Simulation summary

compound & space group & system & functional & remark & total magnetic moment per cell [Bohr magnetons] & largest local magnetic moment (spin contribution) [Bohr magnetons] \\
\hline
SnGe5Si8 & Cm & neutral Ge vacancy (next to 3 Ge and 1 Si), 42-atom cell & optB88-vdW & doubtful: the moment doesn't fit the electron count, so bands are partly filled on this k-mesh & 0.501 & 0.100 \\